Task: estimate the r2SCAN result for UIr (space group Cmcm).
Answer: current spin polarisation (positive for majority spin) 0.00 %, ω$_p$,min over all directions 2.35 eV, ħω_p (largest principal component) 3.71 eV, ρλ product 13.6 10⁻¹⁶ Ω m², resistivity times electron mean free path along the axis where the product is smallest 9.5 10⁻¹⁶ Ω m² and worst-axis ρλ product 21.7 10⁻¹⁶ Ω m²

Q: What does r2SCAN give for ZrTa3C (space group Pnma)?
A: The density ρ is 13.26 g cm⁻³, the energy above the convex hull of competing phases is 332 meV/atom, the cohesive energy E$_c$ is 7.54 eV atom⁻¹ and the density of states at the Fermi level is 0.58 per eV per atom.

Task: estimate the HSE06 result for Cu$_2$CdGeTe$_4$ (space group Pmn2$_1$).
Answer: computed energy gap 0.8 eV

Task: estimate the the study of a defect (r2SCAN+rVV10, along one configuration coordinate) result for the P$_{Se}$ defect in Mg$_4$Se$_3$S (space group R3m).
Answer: FWHM of the defect emission band at room temperature 0.43 eV and total Huang-Rhys (HR) factor of the defect centre 15.7